Simulation summary

| Compound | Space group | System | Theory | Largest effective nonlinear optical coefficient d_eff under phase matching at 2090 nm [pm/V] | d_eff²/n³ for phase-matched SHG at 2090 nm [pm²/V²] | Orientationally averaged second-order non-linear coefficient d for a 2090 nm pump [pm/V] | Largest nonlinear optical coefficient d at 2090 nm with all waves polarised in the same direction [pm/V] |
|---|---|---|---|---|---|---|---|
| Ga₈Te₇Se₅ | P1 | wavelength: 2090 | at 2090 nm, r2SCAN carried to HSE06's gap by Miller's rule | 60.21 | 159.05 | 57.70 | 109.62 |